First-principles data

crystal  space group  system  experiment  functional  remark  net magnetic moment [μB/atom]
TaCr2V2N5  R3m  at 4 GPa  -  DFT (PBE)  doubtful  0.40
rock-salt NiO  -  +1.2% biaxial strain in the (001) plane  -  DFT (PBE)  not the ground state; doubtful  0.79
CuAu-type PtNi  -  -  PtNi (disordered, Fm-3m): saturation moment per atom = 0.25 μB (disordered, vibrating sample magnetometer)  BLYP  -  0.55
RuCo2Pt3Ni2  P4mm  -  -  WC  -  0.49